First-principles data

1. 4H-carborundum (space group P6_3mc, No. 186), Mg_Si, 4H polytype, quasicubic silicon site, -2 charge state: PBEsol Mg–C interatomic distance (3 closest C neighbours) 2.06 Å, spring constant along the Mg–C axis for each of the 3 nearest C atoms 7.6 eV/Å², interatomic distance r(Mg–C) to the 4th closest C atom 2.09 Å, bond-stretching force constant k between Mg and its 4th closest C atom 6.7 eV/Å²